Computed values

r²SCAN+rVV10 predicts that substitutional Ta on the W site in freestanding 2H-WSe2 monolayer has a most stable charge with Fermi level in mid gap of -1 e.
rev-vdW-DF2 gives Ga on W's site in free-standing monolayer 2H-WS2 a most stable charge with Fermi level in mid gap of 0.00 e.